Computed values

cubic Nb3Ru in #225 | WC | formation energy from the elements: -0.21 eV/atom
trigonal CaY2Te3 in #164 | DFT-PBEsol | room-temperature resistivity: 56.7 μΩ cm
monoclinic Mg2Zn2STe2Se in #6 | DFT-r2SCAN (remark: without LO-TO splitting) | top zone-centre optical mode: 321 1/cm
trigonal AgSnGaF6 in #149, (11-20) plane strained biaxially by -2% | DFT-PBEsol | energy relative to the unstrained structure: 0.599 meV atom⁻¹ | average of the two in-plane principal stresses (tension taken as positive): -0.305 GPa
rhombohedral Hg2Zn3SSe4 in #160, (11-20) plane strained biaxially by +2.4% | PET-OMAD-S (machine-learned potential) | energy relative to the unstrained structure: 8.650 meV atom⁻¹ | average of the two in-plane principal stresses (tension taken as positive): 2.365 GPa
monoclinic Ga3InAsSb2P in #6 | r²SCAN+SOC | calculated Eg (direct): 0.239 eV
hexagonal MgPdO3 in #182 | SCAN+rVV10 | direction-averaged hole mass mh (harmonic mean): 2.894 m_0
Pt4Sn in I4/m | DFT (LDA) | cell volume per atom: 15.7 Å3/atom
tetragonal MnFeAl2 in #123 | DFT-HSE06 (remark: doubtful: it relaxed to a cell whose proportions differ from the given one's by over 8%) | softest optical mode frequency at q = 0 (negative if unstable): 147.2 1/cm
Hf3ZrSb2 in C2/m | optPBE-vdW | cell volume per atom: 22.5 Å3/atom
Ti4TaCu3 in P4/mmm | r²SCAN+rVV10 | formation energy from the elements: -0.02 eV/atom
LiNbO3-type ZnTiO3 in R3c, -3% biaxial strain in the (0001) plane | DFT-r2SCAN | out-of-plane strain normal to (0001): 2.900 %